First-principles data

crystal; case; method; remark; result
neutral He atom interacting with a neutral Sr atom in vacuum; lowest state found, E(AB) − E(A) − E(B); scalar-relativistic LDA; not checked against measurements; "E_int at R = 0.3 Å 682.1 eV; E_int at R = 0.35 Å 493.7 eV; E_int at R = 0.4 Å 366.7 eV; E_int at R = 0.45 Å 275.6 eV; E_int at R = 0.5 Å 208.9 eV; E_int at R = 0.6 Å 124.0 eV"
neutral N atom interacting with a neutral Cr atom in vacuum; lowest state found, E(AB) − E(A) − E(B); scalar-relativistic CCSD(T); not checked against measurements; "E_int at R = 0.35 Å 1000.7 eV; E_int at R = 0.4 Å 721.7 eV; E_int at R = 0.45 Å 528.9 eV; E_int at R = 0.5 Å 386.6 eV; E_int at R = 0.6 Å 206.1 eV; E_int at R = 0.7 Å 109.0 eV"
neutral Ag atom interacting with a neutral Lu atom in vacuum; lowest state found, E(AB) − E(A) − E(B); scalar-relativistic Hartree-Fock; not checked against measurements; "E_int at R = 1.5 Å 26.95 eV; E_int at R = 1.6 Å 18.07 eV; E_int at R = 1.8 Å 8.286 eV; E_int at R = 2 Å 3.894 eV; E_int at R = 2.2 Å 1.645 eV; E_int at R = 2.4 Å 0.370 eV"
neutral S atom interacting with a neutral Ga atom in vacuum; lowest state found, E(AB) − E(A) − E(B); scalar-relativistic MP2; not checked against measurements; "E_int at R = 0.5 Å 972.5 eV; E_int at R = 0.6 Å 539.7 eV; E_int at R = 0.7 Å 301.5 eV; E_int at R = 0.8 Å 177.6 eV; E_int at R = 0.9 Å 110.0 eV; E_int at R = 1 Å 70.36 eV"
an isolated pair of neutral Li and Ge atoms; lowest electronic state found, relative to the separate atoms; scalar-relativistic MP2; not checked against measurements; "E_int at R = 0.3 Å 794.2 eV; E_int at R = 0.35 Å 552.1 eV; E_int at R = 0.4 Å 401.4 eV; E_int at R = 0.45 Å 300.4 eV; E_int at R = 0.5 Å 227.9 eV; E_int at R = 0.6 Å 132.8 eV"
neutral Be atom interacting with a neutral Ir atom in vacuum; lowest state found, E(AB) − E(A) − E(B); scalar-relativistic CCSD(T); not checked against measurements; "E_int at R = 0.45 Å 669.6 eV; E_int at R = 0.5 Å 487.8 eV; E_int at R = 0.6 Å 273.3 eV"
free pair of neutral potassium atoms; lowest state found, E(AB) − E(A) − E(B); scalar-relativistic MP2; not checked against measurements; "E_int at R = 1.8 Å 7.552 eV; E_int at R = 2 Å 3.934 eV; E_int at R = 2.2 Å 2.090 eV; E_int at R = 2.4 Å 1.124 eV; E_int at R = 2.6 Å 0.573 eV; E_int at R = 2.8 Å 0.222 eV"
an isolated pair of neutral V and Ir atoms; lowest electronic state found, relative to the separate atoms; scalar-relativistic Hartree-Fock; "not checked against measurements; lacks spin-orbit coupling, which matters here"; "E_int at R = 1 Å 138.8 eV; E_int at R = 1.1 Å 84.78 eV; E_int at R = 1.2 Å 51.64 eV; E_int at R = 1.3 Å 31.39 eV; E_int at R = 1.4 Å 19.33 eV; E_int at R = 1.5 Å 12.21 eV"
neutral In atom interacting with a neutral Ir atom in vacuum; lowest state found, E(AB) − E(A) − E(B); scalar-relativistic CCSD(T); not checked against measurements; "E_int at R = 0.9 Å 465.8 eV; E_int at R = 1 Å 294.3 eV"
neutral P atom interacting with a neutral Re atom in vacuum; lowest state found, E(AB) − E(A) − E(B); scalar-relativistic LDA; "not checked against measurements; lacks spin-orbit coupling, which matters here"; "E_int at R = 1.5 Å 6.550 eV; E_int at R = 1.6 Å 1.259 eV; E_int at R = 1.8 Å -3.923 eV; E_int at R = 2 Å -5.224 eV"
neutral H atom interacting with a neutral Li atom in vacuum; lowest state found, E(AB) − E(A) − E(B); scalar-relativistic MP2; not checked against measurements; "E_int at R = 0.05 Å 691.7 eV; E_int at R = 0.07 Å 451.4 eV; E_int at R = 0.1 Å 277.1 eV; E_int at R = 0.125 Å 199.7 eV; E_int at R = 0.15 Å 150.8 eV; E_int at R = 0.2 Å 94.73 eV"
an isolated pair of neutral Ne and Na atoms; lowest electronic state found, relative to the separate atoms; scalar-relativistic PBE0; not checked against measurements; "E_int at R = 0.8 Å 82.93 eV; E_int at R = 0.9 Å 56.12 eV; E_int at R = 1 Å 34.90 eV; E_int at R = 1.1 Å 21.40 eV; E_int at R = 1.2 Å 13.13 eV; E_int at R = 1.3 Å 8.093 eV"